When a Si substitutional on C in titanium carbide (Fm-3m) (chemical potentials bounded by the elemental phases or spontaneous vacancy formation, competing compounds not considered) is calculated with RPBE on r2SCAN geometries (remark: not checked against measurements), the heat of solution of bulk silicon at the Ti-rich limit is 2.68 eV and the heat of solution of bulk silicon at the C-rich limit is 3.18 eV.

When In interstitial in a-Ta50Si20N30 (relaxed from the largest voids, site-averaged) is calculated with PBEsol on r2SCAN geometries (remark: not checked against measurements; a learned potential made the glass; the glass settled further at some sites), the solution energy with respect to elemental bulk In is 1.58 eV.

When a Mo substitutional on Ru in RuTi (Pm-3m) is calculated with DFT-r2SCAN (remark: not checked against measurements), the defect formation energy of dissolved Mo, chemical potentials fixed by bulk Mo and bulk Ru is 1.15 eV.

When Tl interstitial in a-Si3N4 (in charge state +3, EF = (E_VBM + E_CBM)/2, averaged over the most favourable site per cell) is calculated with PBEsol on r2SCAN geometries (remark: not checked against measurements; a learned potential made the glass; charge or spin leaves the guest in some cells; the guest binds to a flaw of the glass in some cells), the solution energy with respect to elemental bulk Tl is 4.86 eV and the solution energy relative to an isolated Tl atom is 2.47 eV.

When Mo on Ta's site in TaSi2 (P6222) (rich limits set by the pure elements or spontaneous vacancies, ignoring other compounds) is calculated with PBEsol on r2SCAN geometries (remark: not checked against measurements), the heat of solution of bulk molybdenum at the Ta-rich limit is 0.17 eV and the heat of solution of bulk molybdenum at the Si-rich limit is -1.58 eV.

When an interstitial Cu solute atom in organically modified silicate glass (SiCOH) with two methyl groups to every three Si (in charge state -1, EF = (E_VBM + E_CBM)/2, averaged over the most favourable site per cell) is calculated with DD-PBE0 on r2SCAN geometries (remark: not checked against measurements; the glass is a bond-switching model), the solution energy relative to an isolated Cu atom is 1.78 eV.

When oxygen trapped by the titanium vacancy in titanium monosilicide (Pnma) (O with 1 Si and 2 Ti neighbors, incl. vacancy formation, μ_O from H2O with H2 released, μ_Ti from pure Ti) is calculated with PBEsol on rescaled r2SCAN geometries (remark: not checked against measurements), the E_sol (no ZPE) is 3.70 eV and the E_sol incl. r2SCAN ZPE is 3.47 eV.

When one Ar atom in organosilicate glass (SiCOH) with two methyl groups to three Si (modelled as Si27C18O45H54) (at one cell's lowest site, centred 2.79 Å from the nearest atom of the undisturbed glass, closest contact Ar to H 2.89 Å) is calculated with PBE0-D3(BJ) on r2SCAN+rVV10 geometries (remark: not checked against measurements; the glass is a bond-switching model), the solution energy E_sol (gas-phase reference, negative = bound) is -0.21 eV.

We ran r2SCAN on r2SCAN+rVV10 geometries on one Xe atom in carbon-bridged OSG (SiCOH) with bridging CH2:O = 1:3 (model Si32C16O48H32) (lowest-energy solute site in one amorphous cell, centred 2.97 Å from the nearest atom of the solute-free host, minimum solute–host separation r(Xe–H) = 3.07 Å) (remark: not checked against measurements; the glass is a bond-switching model) and found that its solution energy E_sol (gas-phase reference, negative = bound) is -0.06 eV.

When fluorine trapped by the aluminum vacancy in IrAl (Pm-3m) (F coordinated by 8 Ir and 6 Al, vacancy formation energy included, F referenced to F2 gas and removed Al to elemental Al) is calculated with r2SCAN+rVV10 on rescaled r2SCAN geometries (remark: not checked against measurements; the real crystal is probably full of vacancies, unlike this ideal one), the E_sol (no ZPE) is 1.41 eV and the E_sol incl. r2SCAN ZPE is 1.42 eV.

We ran DFT-r2SCAN on P in an interstitial position in titanium aluminide (P4/mmm) (ground-state configuration, P adjacent to 4 Ti and 2 Al, for PH3 reacting to give dissolved P and free H2) (remark: not checked against measurements; run without spin, though r2SCAN would give the crystal moments) and found that its E_sol (no ZPE) is 0.95 eV and its heat of solution with zero-point correction is 0.79 eV.

We ran RPBE on r2SCAN geometries on a Mo substitutional on Al in titanium trialuminide (I4/mmm) (lowest-energy inequivalent site, rich limits bounded by the elemental phases or spontaneous vacancy formation, competing compounds not considered) (remark: not checked against measurements) and found that its heat of solution of bulk molybdenum at the Ti-rich limit is 0.39 eV and its heat of solution of bulk molybdenum at the Al-rich limit is 0.91 eV.

When one NH3 molecule in bond-switch-generated a-SiO2 of normal density (lowest-energy solute site in one amorphous cell, centred 2.28 Å from the nearest atom of the solute-free host, minimum solute–host separation r(N–Si) = 2.03 Å) is calculated with PBE0-D3(BJ) on r2SCAN+rVV10 geometries (remark: not checked against measurements; the glass is a bond-switching model), the solution energy E_sol (gas-phase reference, negative = bound) is -0.85 eV.

When oxygen trapped by the titanium vacancy in TiAlN2 (I41/amd) (O next to 1 N and 1 Al, one Al atom moved from its own site to a site of Ti, host N displaced off the lattice sites, including the vacancy's formation, O taken from O2 gas, removed Ti referred to the pure element) is calculated with DFT-r2SCAN (remark: not checked against measurements; a site further from the vacancy may bind it more), the E_sol (no ZPE) is 2.79 eV and the heat of solution with zero-point correction is 2.84 eV.

We ran r2SCAN+rVV10 on rescaled r2SCAN geometries on S bound to a monovacancy in rhodium (Fm-3m) (S coordination: 8 Rh, incl. E_f(vacancy), S source: S2 gas) (remark: not checked against measurements) and found that its E_sol (no ZPE) is 0.25 eV and its E_sol incl. r2SCAN ZPE is 0.26 eV.

When C in an interstitial position in trinickel silicide (Pm-3m) (most favorable site, C 6-fold coordinated to Ni, μ_C referenced to CH4 consumed and H2 formed) is calculated with RPBE on rescaled r2SCAN geometries (remark: not checked against measurements), the E_sol (no ZPE) is 2.82 eV and the E_sol incl. r2SCAN ZPE is 2.31 eV.

When a Mn substitutional on Al in copper dialuminide (I4/mcm) (chemical potentials bounded by the elemental phases or spontaneous vacancy formation, competing compounds not considered) is calculated with RPBE on r2SCAN geometries (remark: not checked against measurements), the heat of solution of bulk manganese at the Cu-rich limit is 0.21 eV and the heat of solution of bulk manganese at the Al-rich limit is 0.43 eV.

We ran DFT-r2SCAN on C trapped at a vacancy of Ru in RuAl (Pm-3m) (C next to 2 Al and 3 Ru, including the vacancy's formation, C taken from CH4 with release of H2, removed Ru referred to the pure element) (remark: not checked against measurements; a site further from the vacancy may bind it more) and found that its E_sol (no ZPE) is 4.30 eV and its heat of solution with zero-point correction is 3.76 eV.

When a Cu substitutional on Ti in titanium nitride (Fm-3m) is calculated with DFT-r2SCAN (remark: not checked against measurements), the defect formation energy of dissolved Cu, chemical potentials fixed by bulk Cu and bulk Ti is 4.60 eV.

When an extra Mg atom in silicon-rich hydrogenated amorphous silicon nitride (SiN:H) with 13% H (charge +1, Fermi level at mid-gap, mean over cells' lowest sites) is calculated with DFT-r2SCAN (remark: not checked against measurements; the glass is a bond-switching model; charge or spin leaves the guest in some cells; the glass settled further in some cells; the guest binds to a flaw of the glass in some cells), the solution energy with respect to elemental bulk Mg is 1.06 eV and the solution energy relative to an isolated Mg atom is -0.65 eV.

We ran HSE06 on r2SCAN geometries on an extra Ru atom in H-free amorphous silicon oxycarbide with 9% C (in charge state +3, EF = (E_VBM + E_CBM)/2, averaged over the most favourable site per cell) (remark: not checked against measurements; the glass is a bond-switching model) and found that its solution energy relative to an isolated Ru atom is 3.03 eV.

When nitrogen trapped by the aluminum vacancy in scandium trialuminide (Pm-3m) (N with 3 Al and 2 Sc neighbors, including Al vacancy formation, chemical potentials from gaseous N2 for N and the pure element for Al) is calculated with r2SCAN+rVV10 on rescaled r2SCAN geometries (remark: not checked against measurements), the E_sol (no ZPE) is 0.14 eV and the E_sol incl. r2SCAN ZPE is 0.16 eV.

We ran PBEsol on rescaled r2SCAN geometries on interstitial Ar in Cu (Fm-3m) (most stable site, Ar takes a site of Cu and pushes that atom out, Ar next to 13 Cu, host Cu displaced off the lattice sites, Ar taken from Ar gas) (remark: not checked against measurements; the small cell strains the interstitial, raising its energy) and found that its E_sol (no ZPE) is 9.16 eV and its E_sol incl. r2SCAN ZPE is 9.19 eV.

When Ga in an interstitial position in nickel monosilicide (Pnma) is calculated with PBEsol on r2SCAN geometries (remark: not checked against measurements; it pushes an atom of Ni off its site), the Ga defect formation energy (reference: elemental bulk Ga) is 2.64 eV.